Simulation summary

Calculations on trigonal InAlAsSb (P3m1) with PBEsol yield a Hill-averaged shear modulus G$_{H}$ of 26.35 GPa, an isotropic Young's modulus in the Voigt–Reuss–Hill (VRH) scheme of 68.05 GPa, an elastic stiffness c11 of 92.77 GPa, an elastic stiffness c12 of 39.39 GPa, an elastic stiffness c13 of 28.38 GPa and an elastic stiffness c33 of 111.2 GPa.
With PET-OMAD-S (machine-learned potential), we obtain for trigonal MgCdHgS$_{3}$ (P3m1) a Hill-averaged shear modulus G$_{H}$ of 15.57 GPa, an isotropic Young's modulus in the Voigt–Reuss–Hill (VRH) scheme of 42.86 GPa, an elastic stiffness c11 of 83.99 GPa, an elastic stiffness c12 of 47.80 GPa, an elastic stiffness c13 of 41.71 GPa and an elastic stiffness c33 of 88.94 GPa.
With PET-OMAD-S (machine-learned potential), we obtain for Y4P3S (Pm-3m) a Hill-averaged shear modulus G$_{H}$ of 58.39 GPa, an isotropic Young's modulus in the Voigt–Reuss–Hill (VRH) scheme of 145.9 GPa, a Γ-point frequency of the computational cell's topmost phonon branch of 289.0 cm⁻¹, an E$_{mix}$ (ref. YS and YP, both Fm-3m) of -52.52 meV per atom, a VRH Poisson's ratio of 0.250 and a polycrystalline P-wave velocity of 6.153 km s⁻¹.
With PET-MAD-S 1.6 (machine-learned potential), we obtain for tetragonal HfZrTi$_{2}$N$_{4}$ (I-4m2) a Hill-averaged shear modulus G$_{H}$ of 140.8 GPa, an isotropic Young's modulus in the Voigt–Reuss–Hill (VRH) scheme of 351.9 GPa, an elastic stiffness c11 of 525.0 GPa, an elastic stiffness c12 of 89.93 GPa, an elastic stiffness c13 of 90.31 GPa and an elastic stiffness c33 of 521.6 GPa.
With MACE-MPA-0 (machine-learned potential), we obtain for tetragonal WMoGe$_{2}$Si$_{2}$ (P4/mmm) a Hill-averaged shear modulus G$_{H}$ of 153.3 GPa, an isotropic Young's modulus in the Voigt–Reuss–Hill (VRH) scheme of 367.1 GPa, an elastic stiffness c11 of 409.0 GPa, an elastic stiffness c12 of 122.7 GPa, an elastic stiffness c13 of 89.69 GPa and an elastic stiffness c33 of 396.9 GPa.
With LDA, we obtain for rhombohedral cadmium zirconate (CdZrO$_{3}$) (R-3) a Hill-averaged shear modulus G$_{H}$ of 48.55 GPa, an isotropic Young's modulus in the Voigt–Reuss–Hill (VRH) scheme of 132.5 GPa, an elastic stiffness c11 of 291.1 GPa, an elastic stiffness c12 of 176.0 GPa and an elastic stiffness c13 of 108.6 GPa.
Calculations on trigonal CdZn$_{2}$S$_{2}$Te (P3m1) with PBEsol yield a Hill-averaged shear modulus G$_{H}$ of 23.49 GPa, an isotropic Young's modulus in the Voigt–Reuss–Hill (VRH) scheme of 62.41 GPa, an elastic stiffness c11 of 96.77 GPa, an elastic stiffness c12 of 43.18 GPa and an elastic stiffness c13 of 39.54 GPa.
With PET-OMAD-S (machine-learned potential), we obtain for B1 silver chloride a Hill-averaged shear modulus G$_{H}$ of 7.98 GPa, an isotropic Young's modulus in the Voigt–Reuss–Hill (VRH) scheme of 22.80 GPa, an elastic stiffness c11 of 75.24 GPa, an elastic stiffness c12 of 42.49 GPa, an elastic stiffness c44 of 4.71 GPa and a Γ-point frequency of the computational cell's topmost phonon branch of 187.5 cm⁻¹. As measured, AgCl (Fm-3m) has a shear modulus of 8.1 GPa (rock salt, 300 K, Hill average of single-crystal constants, ultrasonic pulse), a Young's modulus of 20 GPa, a C11 of 60.1 GPa (NaCl type, single crystal, 298 K), a C12 of 36.2 GPa (single crystal, 293 K, ultrasonic) and a C44 of 6.2 GPa (295 K).